bixbyite indium oxide, F$_{O}$-V$_{In}$ pair, In site with O coordination number 6 and average bond distance 2.19 Å, supercell moment 2 μB for charge +2, 1 μB for charge +1; DD-r²SCAN (remark: the same atoms are lower as another defect; the host also self-traps holes; from an extrapolated curve; such barriers missed their lab check, and real ones can be far lower); classical activation energy for hole capture at charge +1, from the CC diagram 0.00 eV
surface step Al(C$_{2}$H$_{5}$)$_{2}$* → Al(C$_{2}$H$_{5}$)* + C$_{2}$H$_{5}$* on aluminum/copper-terminated η2-CuAl(001), cell axes b < c < a; r²SCAN+rVV10//rev-vdW-DF2 (remark: this method puts whole depositions too far uphill); reaction energy with each species adsorbed separately -0.01 eV
ordered Hf$_{0.5}$Zr$_{0.5}$O$_{2}$ (Pc), Ta$_{Hf}$-H$_{i}$ pair, polar orthorhombic phase, Hf and Zr in alternate (001) planes, charge -1, spin 1/2, about C1 symmetry, nucleus: Hf with 7 O at 2.09 to 2.33 Å and 1 H at 2.44 Å, 3.43 Å from the atom with the most spin; HSE06; integrated spin magnetization in the atom's Voronoi volume 0.024 electrons; p-projected spin magnetization within the atom's PAW sphere 0.001 electrons; N$_{d}$↑ − N$_{d}$↓ in the atom's PAW sphere 0.018 electrons
ruthenium (Ru) (P6$_{3}$/mmc), calcium diffusing by the vacancy mechanism, substitutional on the Ru site, paired with V_Ru; r²SCAN (remark: this method missed its lab check on differences between solutes); E$_{a}$ for diffusion, equilibrium c$_{v}$ 4.28 eV; activation energy of diffusion at a fixed vacancy concentration 1.46 eV